First-principles data

Ti2Re (P-3m1) by Ziman's formula (on r2SCAN's electron-phonon coupling, with PBEsol's spin-orbit correction) -> r2SCAN phonon-limited temperature coefficient of resistivity α at 300 K with any correction for spin-orbit coupling 0.379 % per K
Sc6Ir2O (P21/c) by Meep, on r2SCAN -> dense-line contrast of the mask 94.1 %, mask-induced best-focus difference between two pitches 9.5 nm
wolframite-type InTaO4 by Meep, on r2SCAN with the gap of HSE06 -> metalens zone efficiency at 633 nm 30.6 %
NdFe4Co (P-6m2) by r2SCAN -> bulk modulus K 122 GPa